Calculated properties

HISS+SOC run on Ta4ReWMnCr in Pmm2, 3 + 3 superlattice finished: theoretical band gap = 0.00 eV